DFT results

r2SCAN predicts that the Nb-Zn-Al compound Nb2ZnAl3 (space group P63/mmc, no. 194) has a magnitude of C_Q(Zn) of 6.28 MHz, a highest ν_NQR(Zn) of 1.88 MHz, an EFG tensor eigenvalue V_zz for Al of 0.36 ×10²¹ V/m², an EFG asymmetry parameter η at the Al site of 0.29, a magnitude of C_Q(Al) of 1.26 MHz and a highest ν_NQR(Al) of 0.372 MHz.
r2SCAN predicts that the Mg-Pd-Ga compound MgPd4Ga3 (space group R3, no. 146) has a magnitude of C_Q(Ga) of 23.2 MHz and a highest ν_NQR(Ga) of 11.9 MHz.
r2SCAN gives BaSrNi2 (space group Amm2) a magnitude of C_Q(Sr) of 37.1 MHz and a highest ν_NQR(Sr) of 6.15 MHz.
r²SCAN+U gives VSb2F8 (space group C2/c, no. 15) a magnitude of C_Q(Sb) of 475 MHz and a highest ν_NQR(Sb) of 142 MHz.
r2SCAN gives CsLaGe2O6 (space group C2/c, no. 15) a magnitude of C_Q(La) of 111 MHz, a highest ν_NQR(La) of 23.7 MHz, an EFG tensor eigenvalue V_zz for Ge of -10.5 ×10²¹ V/m², an EFG asymmetry parameter η at the Ge site of 0.07, a magnitude of C_Q(Ge) of 49.9 MHz and a highest ν_NQR(Ge) of 8.31 MHz.
r2SCAN gives Ba2Au3Zn4Al (space group P-4m2) a magnitude of C_Q(Al) of 6.83 MHz and a highest ν_NQR(Al) of 2.05 MHz.
r2SCAN gives CoTi3S6 (cobalt titanium sulfide) (space group P-31c, no. 163) a magnitude of C_Q(S) of 4.85 MHz and a highest ν_NQR(S) of 2.44 MHz.
r2SCAN predicts that the Ti-Au-Ga compound TiAuGa2 (space group P4/mmm, no. 123) has a magnitude of C_Q(Ga) of 31.2 MHz and a highest ν_NQR(Ga) of 15.7 MHz.
r2SCAN gives Ba2GdCmO6 (space group Fm-3m, no. 225) a magnitude of C_Q(Gd) of 181 MHz, a highest ν_NQR(Gd) of 90.6 MHz, an EFG tensor eigenvalue V_zz for O of 4.74 ×10²¹ V/m², an EFG asymmetry parameter η at the O site of 0.00, a magnitude of C_Q(O) of 2.93 MHz and a highest ν_NQR(O) of 0.880 MHz.
r2SCAN gives EuZnGe (europium zinc germanide) (space group P63/mmc, no. 194) a magnitude of C_Q(Zn) of 24.7 MHz, a highest ν_NQR(Zn) of 7.40 MHz, an EFG tensor eigenvalue V_zz for Ge of -3.06 ×10²¹ V/m², an EFG asymmetry parameter η at the Ge site of 0.00, a magnitude of C_Q(Ge) of 14.5 MHz and a highest ν_NQR(Ge) of 2.41 MHz.
r²SCAN+rVV10 predicts that K2CaCdSb2 (space group P-4m2) has a magnitude of C_Q(Sb) of 344 MHz and a highest ν_NQR(Sb) of 95.8 MHz.
r2SCAN predicts that Ta2Co2Pd (space group P4/mbm) has a magnitude of C_Q(Co) of 81.4 MHz, a highest ν_NQR(Co) of 17.4 MHz, an EFG tensor eigenvalue V_zz for Pd of 5.86 ×10²¹ V/m², an EFG asymmetry parameter η at the Pd site of 0.00, a magnitude of C_Q(Pd) of 93.5 MHz and a highest ν_NQR(Pd) of 28.0 MHz.
r2SCAN gives Li4Sr3Ge2N6 (space group C2/m, no. 12) a magnitude of C_Q(Ge) of 48.2 MHz and a highest ν_NQR(Ge) of 7.43 MHz.
r2SCAN gives alpha-molybdenum diboride (space group P6/mmm, no. 191) a magnitude of C_Q(B) of 0.371 MHz and a highest ν_NQR(B) of 0.185 MHz.
r²SCAN+rVV10 predicts that CsK2AgBr4 (space group Cmcm) has a magnitude of C_Q(K) of 0.876 MHz, a highest ν_NQR(K) of 0.441 MHz, an EFG tensor eigenvalue V_zz for Ag of -0.52 ×10²¹ V/m² and an EFG asymmetry parameter η at the Ag site of 0.57.
r2SCAN gives the Ca-La-Ag compound CaLa2Ag6 (space group P6/mmm, no. 191) a magnitude of C_Q(La) of 22.4 MHz, a highest ν_NQR(La) of 4.81 MHz, an EFG tensor eigenvalue V_zz for Ag of 9.86 ×10²¹ V/m² and an EFG asymmetry parameter η at the Ag site of 0.17.
r²SCAN+rVV10 predicts that BaSrBiF2 (barium strontium bismuth fluoride) (space group I4mm, no. 107) has a magnitude of C_Q(Sr) of 7.44 MHz, a highest ν_NQR(Sr) of 1.24 MHz, an EFG tensor eigenvalue V_zz for Bi of -73.8 ×10²¹ V/m², an EFG asymmetry parameter η at the Bi site of 0.00, a magnitude of C_Q(Bi) of 753 MHz and a highest ν_NQR(Bi) of 126 MHz.
r²SCAN+rVV10 predicts that BiTiO3Cl (space group C2/m, no. 12) has a magnitude of C_Q(Ti) of 12.3 MHz, a highest ν_NQR(Ti) of 2.61 MHz, an EFG tensor eigenvalue V_zz for Cl of 3.70 ×10²¹ V/m², an EFG asymmetry parameter η at the Cl site of 0.45, a magnitude of C_Q(Cl) of 7.32 MHz and a highest ν_NQR(Cl) of 3.78 MHz.
r2SCAN predicts that Ba2SrZn3F12 (barium strontium zinc fluoride) (space group R-3m, no. 166) has a magnitude of C_Q(Sr) of 56.3 MHz, a highest ν_NQR(Sr) of 9.38 MHz, an EFG tensor eigenvalue V_zz for Zn of 3.40 ×10²¹ V/m², an EFG asymmetry parameter η at the Zn site of 0.27, a magnitude of C_Q(Zn) of 10.0 MHz and a highest ν_NQR(Zn) of 2.97 MHz.
r²SCAN+rVV10 predicts that C9H6F3NOS (space group P21, no. 4) has a magnitude of C_Q(N) of 3.43 MHz, a highest ν_NQR(N) of 2.64 MHz, an EFG tensor eigenvalue V_zz for S of 16.5 ×10²¹ V/m², an EFG asymmetry parameter η at the S site of 0.67, a magnitude of C_Q(S) of 27.6 MHz and a highest ν_NQR(S) of 14.8 MHz.
r²SCAN+U gives Sr2CuNpO6 (space group C2/m) a magnitude of C_Q(Cu) of 81.8 MHz and a highest ν_NQR(Cu) of 40.9 MHz.
r²SCAN+rVV10 gives CsRbTl2Cl8 (cesium rubidium thallium chloride) (space group I-4, no. 82) a magnitude of C_Q(Rb) of 0.959 MHz and a highest ν_NQR(Rb) of 0.479 MHz.
r2SCAN gives the La-Sc-Ir-Ga compound La2ScIr4Ga3 (space group P-4m2, no. 115) a magnitude of C_Q(Sc) of 8.38 MHz and a highest ν_NQR(Sc) of 1.80 MHz.
r2SCAN gives the Sr-Ca-Cu compound Sr2CaCu2 (space group P4/mbm, no. 127) a magnitude of C_Q(Ca) of 0.768 MHz, a highest ν_NQR(Ca) of 0.165 MHz, an EFG tensor eigenvalue V_zz for Cu of 2.15 ×10²¹ V/m², an EFG asymmetry parameter η at the Cu site of 0.95, a magnitude of C_Q(Cu) of 11.5 MHz and a highest ν_NQR(Cu) of 6.53 MHz.
r²SCAN+rVV10 gives Ba3SrBi2S (barium strontium bismuth sulfide) (space group Immm, no. 71) a magnitude of C_Q(Bi) of 270 MHz, a highest ν_NQR(Bi) of 42.7 MHz, an EFG tensor eigenvalue V_zz for S of 4.11 ×10²¹ V/m², an EFG asymmetry parameter η at the S site of 0.84, a magnitude of C_Q(S) of 6.90 MHz and a highest ν_NQR(S) of 3.83 MHz.
r²SCAN+rVV10 predicts that C7H5Cl5OTi (space group P-1, no. 2) has a magnitude of C_Q(O) of 8.24 MHz and a highest ν_NQR(O) of 2.38 MHz.
r²SCAN+rVV10 gives CsAu2AsS4 (space group I222, no. 23) a magnitude of C_Q(As) of 3.98 MHz, a highest ν_NQR(As) of 2.13 MHz, an EFG tensor eigenvalue V_zz for S of 19.7 ×10²¹ V/m², an EFG asymmetry parameter η at the S site of 0.84, a magnitude of C_Q(S) of 33.1 MHz and a highest ν_NQR(S) of 18.4 MHz.
r²SCAN+U gives Co2Sc2O7 (cobalt scandium oxide) (space group I41/a, no. 88) a magnitude of C_Q(Sc) of 27.2 MHz and a highest ν_NQR(Sc) of 5.79 MHz.
r2SCAN predicts that the Ba-Pd-Pt-In compound Ba8PdPt2In (space group P2/m, no. 10) has a magnitude of C_Q(In) of 149 MHz and a highest ν_NQR(In) of 22.9 MHz.
r2SCAN predicts that CaRu2PN (space group Cmcm, no. 63) has a magnitude of C_Q(Ru) of 69.6 MHz, a highest ν_NQR(Ru) of 18.6 MHz, an EFG tensor eigenvalue V_zz for P of -0.92 ×10²¹ V/m², an EFG asymmetry parameter η at the P site of 0.08, an EFG tensor eigenvalue V_zz for N of 1.45 ×10²¹ V/m² and an EFG asymmetry parameter η at the N site of 0.95.
r2SCAN gives ordered Ba0.5Ca0.5Pt (space group P-6m2, no. 187) a magnitude of C_Q(Ca) of 2.66 MHz and a highest ν_NQR(Ca) of 0.571 MHz.
r²SCAN+rVV10 predicts that InBrCl4 (space group C2/c, no. 15) has a magnitude of C_Q(Br) of 977 MHz and a highest ν_NQR(Br) of 489 MHz.